First-principles data

compound; system; method; remark; result
an O vacancy with added H near the interface of amorphous Al2O3 on amorphous InGaZn4O7; 2.2 Å into the amorphous InGaZn4O7 from interface 1; hybrid DFT (HSE06); "one site in one model; a metastable level; the glass itself may hold the carrier; the passivant doesn't stay bonded at the defect; includes a wider rearrangement of the stack; its depth differs with its charge; this method missed its lab check"; thermodynamic transition level ε(+3/+2) relative to the valence band maximum of amorphous InGaZn4O7 2.09 eV
N_O with added H near the a-HfO2/a-InGaZn4O7 interface; 0.5 Å deep in a-InGaZn4O7, measured from interface 1; HISS; "one site in one model; a metastable level in HSE06; the passivant doesn't stay bonded at the defect; its depth differs with its charge; the same calculation in HSE06 missed its lab check"; thermodynamic transition level ε(+1/0) relative to the valence band maximum of amorphous InGaZn4O7 1.94 eV